Calculated properties

## barium mercury indium germanide BaHg4In2Ge2 (P4/mmm)
GGA-PBEsol results
magnetic moment: 0.00 μB/atom

## CaCu5-type Fe5Th
phonons alone in PBEsol, with the spins held in order, at 300 K results
phonon-limited resistivity at 300 K: 29.84 μΩ cm
phonon-limited mean free path of electrons at 300 K: 3.9 nm

## ullmannite-type IrSbSe
r²SCAN results
formation energy: -0.55 eV/atom

## hafnium titanium indium carbide HfTiInC (P63mc)
r2SCAN+rVV10 results
width of the hyperbolic range of photon energy: 0.00 eV
chroma C*: 5
lightness L*: 77
redness a*: -2
yellowness b*: 5
least plasma energy over polarisations: 1.83 eV

## zirconium nickel indium antimonide Zr2Ni2InSb (P-4m2)
r2SCAN+rVV10 results
electron effective mass: 0.80 m_e

## rubidium mercury scandium selenide RbHgScSe3 (Cmcm), gap: own, wavelength: 2000, thickness: 500
r2SCAN+rVV10 with independent particles and r2SCAN+rVV10's gap, at long wavelengths results
long-wave refractive index by independent particles: 2.70
long-wave birefringence by independent particles: 0.395

## rhodium palladium platinum hydride RhPdPt2H (R3m)
r²SCAN results
formation energy: 0.01 eV/atom

## Li-Zn-Ga compound LiZnGa (P63/mmc)
r²SCAN results
lowest optical vibration at Γ: 57 cm⁻¹
highest vibration at Γ, without the longitudinal shift: 369 cm⁻¹

## CuPSiZr (P4/nmm)
r²SCAN results
formation energy: -0.79 eV/atom

## Li3LuAs2 (P-3m1)
r²SCAN results
magnetic moment: 0.00 μB/atom

## Cd(OH)Cl (P63mc)
r2SCAN+rVV10 results
hole mass in the heaviest direction: 3.31 mₑ
holes' distance to the next band at their edge: 0.00 eV
electrons' least distance to the next band, among the states near their edge: 1.97 eV
holes' least distance to the next band, among the states near their edge: 0.00 eV
mean electron mass within the layers: 0.33 mₑ

## lithium niobium iodide LiNb3I8 (P3m1)
r2SCAN+D4 results
largest atomic moment: 0.80 μB
magnetisation: 0.00 T
lead of parallel spins over the best other order: -55 meV per magnetic atom

## AsGa2S2 (P-3m1)
r2SCAN+rVV10 results
volume: 22.5 Å³/atom

## mercury chloride Hg3Cl2 (C2/m), start: r²SCAN
GW (G0W0 from r2SCAN) results
calculated band gap: 2.36 eV

## lithium palladium oxide Li2PdO3 (C2/m)
r²SCAN results
density: 5.18 g/cm³
energy above competing phases: -83 meV/atom
cohesive energy: 4.06 eV/atom

## strontium gold antimonide SrAuSb (P63/mmc)
r2SCAN with spin-orbit coupling results
band gap by r2SCAN with spin-orbit coupling: 0.00 eV

## Na-Tm-Hg-Pb compound Na3TmHg2Pb2 (R-3m)
r²SCAN results
volume: 25.8 Å³/atom

## CsLaCdTe3 (Cmcm), element: Cs
GGA-PBEsol results
lowest frequency by PBEsol among the optical phonons at the zone's centre and the waves that double the cell: 6 cm⁻¹

## Rh2IrO6 (C2/m)
isotropic Eliashberg theory in PBEsol results
superconducting temperature by isotropic Eliashberg theory: 0.0 K

## Zr-Ir-Cu compound Zr4IrCu (I422)
r²SCAN results
magnetic moment: 0.00 μB/atom

## foordite (Nb2O6Sn)
r²SCAN results
calculated Kane energy of the transition across the least direct gap: 0.27 eV

## zinc platinum oxide Zn2Pt3O8 (C2/m)
r²SCAN results
formation energy: -0.91 eV/atom

## HfOS (P213)
r²SCAN results
electronic permittivity by r2SCAN: 6.56

## B1 CrN
HSE results
calculated band gap: 1.47 eV

## bismuth copper iodide BiCu2I2 (P-3m1)
r2SCAN+rVV10 results
calculated band gap: 0.67 eV

## lutetium platinum germanide LuPtGe (Pnma)
r²SCAN results
share of sunlight that a flat surface absorbs: 49 %
plasmonic quality −ε1/ε2 at 633 nm: 0.00
reflectance at 633 nm: 42 %
transmittance of daylight through a film 10 nm thick: 33 %
contrast of the reflectance between polarisations at 633 nm: 22 points

## Mg-Pd-Hg-Zn compound Mg2Pd5Hg2Zn (P4/mmm)
r²SCAN results
magnetic moment: 0.00 μB/atom

## cesium thallium oxide CsTlO2 (I4/mcm)
r²SCAN results
formation energy: -0.91 eV/atom

## Ge2O6Pt (P42/mnm)
r²SCAN results
Debye mean of the sound speeds: 4.22 km/s
highest sound speed in any direction: 8.56 km/s
lowest sound speed in any direction: 2.21 km/s
acoustic impedance of a polycrystal: 58.7 MRayl
least lattice thermal conductivity at 300 K by Cahill's model: 1.41 W/(m K)

## Li2SrCu2As2 (R-3m)
r²SCAN results
resistivity at 300 K of a square wire 8 nm wide in r2SCAN: 118.2 μΩ cm

## Ni-Zn compound NiZn3 (I4/mmm)
r²SCAN results
phonon-limited resistivity at 300 K along the best direction in r2SCAN: 7.66 μΩ cm
ratio of the highest to the lowest resistivity by direction in r2SCAN: 1.66
phonon-limited resistivity at 77 K by Ziman's formula in r2SCAN: 1.61 μΩ cm
rise of the phonon-limited resistivity with temperature at 300 K in r2SCAN: 0.35 % per K
Drude lifetime of the electrons at 300 K: 13.6 fs
plasma energy in r2SCAN: 6.39 eV

## BPS4 (I222)
the Bethe-Salpeter equation (on r2SCAN's bands) results
binding energy of the lowest singlet exciton by the Bethe-Salpeter equation: 0.691 eV
height of the lowest singlet exciton above the lowest triplet: 236.5 meV